crystal & symmetry & case & theory & remark & result \\
\hline
NiCl2 (10-14) & - & reaction Ni* + 2 Cl* + TMEDA(g) → Ni vacancy + NiCl2(TMEDA)(g) (TMEDA = tetramethylethylenediamine) at a top Ni atom (originally bonded to 5 Cl), 1.44 nm² cell & ωB97M-V//r2SCAN+rVV10 & not checked against measurements & total reaction energy per atom removed 0.97 eV \\
InSb & F-43m & anti-phase boundary on the (110) plane, after sliding sideways from the ideal structure, under 2% tensile biaxial strain in the plane & r2SCAN & not checked against measurements & fault energy per unit area 207 mJ/m² \\
electron-induced heterolytic cleavage of gas-phase LuF into the Lu cation and the F anion & - & - & PBE0-D3(BJ)//ωB97X-D3(BJ) & not checked against measurements & thermodynamic threshold energy at 0 K 9.48 eV \\
Si(100)-(2×1) surface made up of H–Si–Si–NH2 dimers with all NH2 groups on one side of the row & - & band of the wag of NH2 bonded to Si (mixed with the Si-N stretch of NH2 bonded to Si; 2 modes per cell) at the reacting site after the step N-H* + HfCl4 → N-HfCl3* + HCl, 1.2 nm² cell & rev-vdW-DF2 & not checked against measurements; the product may have lower forms & per-cell infrared absorption intensity for light polarized normal to the surface 40 km/mol \\
solid Ga2(NEt2)2(tBu)2Cl2 & - & molecular crystal, space group P-1, 1 formula unit per primitive cell & PBE0-D4//rev-vdW-DF2 & the same calculation in rev-vdW-DF2 missed its lab check on differences between like compounds; melting and decomposition are ignored; this method overstates metal-organics' vapor pressures, on average over tenfold; a very soft mode may overstate the entropy and pressure & vapour pressure at 25 °C expressed as log₁₀(p/Pa) -2.8; vapour pressure at 150 °C expressed as log₁₀(p/Pa) 3.1; vapour pressure at 200 °C expressed as log₁₀(p/Pa) 4.6; vapour pressure at 250 °C expressed as log₁₀(p/Pa) 5.8; T_sub(P_vap = 1 Torr) 395 K \\
clean Ru(0001) & - & reaction HfCp(OMe)3 → Hf(C5H5)(OMe)2* + OMe* (HfCp(OMe)3 = (cyclopentadienyl)trimethoxohafnium) at a full inhibitor layer of acetic acid (bound by AcOH → C2H3O2* + ½ H2; 7.6 per nm²), 1.57 nm² cell & r2SCAN+rVV10 & not checked against measurements; from a constrained structure, not a true saddle; the inhibitors move aside, over an unknown barrier & transition-state energy relative to the separated reactants 3.55 eV; reaction barrier from the adsorbed state 4.10 eV; ΔETS = ETS(with inhibitor) − ETS(without inhibitor), best site on each surface 5.99 eV \\
zincblende Ge0.5Si0.5 & F-43m & Er_{Si} center, ordered model, charge -1, Er relaxed off the site, no free-carrier scattering, 1e20 defects/cm³ & r2SCAN + T-matrix and Boltzmann transport & this method missed its lab check on dopants that give free carriers; the real, disordered material conducts heat much less well; rough, as an atom is too loosely held to be harmonic & κL (300 K, defect mass perturbation only) 45.3 W m⁻¹ K⁻¹; lattice thermal conductivity κL at 300 K including only the force-constant perturbation of the defect 26.1 W m⁻¹ K⁻¹ \\
the gas-phase dissociation SiHMeCl2 → SiHMeCl + Cl & - & - & CCSD(T)//ωB97X-D3(BJ) & not checked against measurements & energy required to break the bond at T = 0 K 4.83 eV \\
pristine α-Al2O3(0001) & - & surface Al atom (bonded to 3 O, and to F of the adsorbate; 0.5 Å above the adsorbate-free surface's top heavy atom) beside reacted HF (split into F (on Al) and H (on O)), coverage 0.73 per nm² & r2SCAN ΔSCF on r2SCAN+rVV10 geometries & its lab check passed, but had no case like this; other products may be lower & Al 2p3/2 CLS relative to the substrate component -0.10 eV; Al 2p3/2 core-level shift excluding final-state screening, relative to the same line of the substrate -0.82 eV; screening component of the substrate-referenced aluminum 2p3/2 binding-energy shift 0.72 eV \\
AgAuZn2 & Fm-3m & r2SCAN structure & HSE06 & - & ⟨vF⟩ 16.7 ×10⁵ m/s \\
Si3Ge:B (P-4m2, [B] = 7.5×10²⁰ cm⁻³, 2.08% of Si sites) & - & ordered alloy, periodic array of neutral dopants, site beside 4 Si, at the undoped r2SCAN lattice, site symmetry -42m, no spin-orbit coupling & HSE06 on r2SCAN geometries & not checked against measurements; another form is close in energy, and other methods may prefer it & valence band maximum relative to the Fermi level in the undoped crystal with the same hole density and a uniform neutralising background 0.295 eV \\
an adlayer of Al(CH3) on Ir(211) & - & 1.09 nm² cell & r2SCAN+rVV10//rev-vdW-DF2 & not checked against measurements; a forced packing, past saturation & average formation energy per adsorbate with respect to solid Al, CH4 gas and H2 gas, 11.9 adsorbates/nm² -1.28 eV; average formation energy per adsorbate with respect to solid Al, CH4 gas and H2 gas, 12.8 adsorbates/nm² -1.05 eV \\
SiH3(NMe2) adsorbed on bare monoclinic ZrO2(-111) & - & coverage 0.75 per nm², intact & r2SCAN+rVV10 & - & surface deformation energy 1.18 eV; adsorbate deformation energy 2.30 eV; adsorbate-slab interaction energy, excluding deformation energies -5.20 eV; dispersion component of the adsorption energy from the nonlocal correlation functional -0.52 eV \\
bromellite (BeO) & - & oxygen vacancies, neutral, 1e20 defects/cm³, averaged over directions & PBEsol (partly with r2SCAN force constants) + T-matrix and Boltzmann transport & the same calculation in r2SCAN missed its lab check; a lower structure may have been missed; this charge state may not be the stable one & 200 K lattice thermal conductivity 409 W m⁻¹ K⁻¹; 400 K lattice thermal conductivity 179 W m⁻¹ K⁻¹; 600 K lattice thermal conductivity 117 W m⁻¹ K⁻¹ \\
Si-for-B substitution in a suspended h-BN monolayer & - & - & r2SCAN+rVV10 & depends on the cell's size; not checked against measurements & formation energy when neutral (from diamond-structure Si and α-B) 2.94 eV \\
amorphous Ta36Si14N50 with one added Ir atom & - & relaxed from the largest voids, mean over sites & PBEsol on r2SCAN geometries & not checked against measurements; a learned potential made the glass; the glass settled further at some sites & formation energy with μ_Ir = E(bulk Ir) 0.20 eV \\